Simulation summary

Calculations on an individual Mo adatom at the Mg(0001) B-step with triangular microfacets with transition-state theory on PBEsol with r²SCAN+rVV10's prefactor (remark: the same calculation in r2SCAN+rVV10 missed its lab check on barriers; the adatom is metastable, as it's lower once it enters or rearranges the surface; functionals disagree on its spin; the prefactor is assumed, and may be tenfold off; only a scale, as the barrier is under 3 kT) yield a step-down rate per path via exchange with a step-edge atom at 25 °C of 6.5e+11 s⁻¹, a step-down rate per path via exchange with a step-edge atom at 100 °C of 7e+11 s⁻¹, a step-down rate per path via exchange with a step-edge atom at 250 °C of 7.8e+11 s⁻¹ and a step-down rate per path via exchange with a step-edge atom at 400 °C of 8.2e+11 s⁻¹.

Calculations on an individual Ti adatom at the Os(0001) B-step with triangular microfacets with transition-state theory on RPBE with r²SCAN+rVV10's prefactor (remark: the same calculation in r2SCAN+rVV10 missed its lab check on barriers; the prefactor is assumed, and may be tenfold off) yield a step-down rate per path via exchange with a step-edge atom at 25 °C of 1.2e-09 s⁻¹, a step-down rate per path via exchange with a step-edge atom at 100 °C of 2.5e-05 s⁻¹, a step-down rate per path via exchange with a step-edge atom at 250 °C of 2.1 s⁻¹ and a step-down rate per path via exchange with a step-edge atom at 400 °C of 1100 s⁻¹.

With transition-state theory on PBEsol, we obtain for a single Sn atom adsorbed at an A-type, square-microfaceted step of Pt(111) (remark: the same calculation in r2SCAN+rVV10 missed its lab check on barriers; the prefactor is assumed, and may be tenfold off) a step-down rate per path via exchange with a step-edge atom at 25 °C of 33 s⁻¹, a step-down rate per path via exchange with a step-edge atom at 100 °C of 4700 s⁻¹, a step-down rate per path via exchange with a step-edge atom at 250 °C of 1.3e+06 s⁻¹ and a step-down rate per path via exchange with a step-edge atom at 400 °C of 3.1e+07 s⁻¹.

With transition-state theory on PBEsol, we obtain for a single In adatom at a close-packed step of Nb(110) (remark: the same calculation in r2SCAN+rVV10 missed its lab check on barriers; the prefactor is assumed, and may be tenfold off) a step-down rate per path via exchange with a step-edge atom at 25 °C of 13 s⁻¹, a step-down rate per path via exchange with a step-edge atom at 100 °C of 2000 s⁻¹, a step-down rate per path via exchange with a step-edge atom at 250 °C of 650000 s⁻¹ and a step-down rate per path via exchange with a step-edge atom at 400 °C of 1.6e+07 s⁻¹.